Simulation summary

[r²SCAN+U+rVV10] tetragonal Cs2KMnCl6 (I4/mmm): electron density-of-states effective mass = 1.9 mₑ, effective density of states at the conduction band edge at 300 K = 6.6e+19 cm^-3, E_CBM(opposite spin) − E_CBM = 2.61 eV, mh = 2.3 mₑ, density-of-states mass md* for holes = 5.8 mₑ, valence-band effective DOS at 300 K = 3.5e+20 cm^-3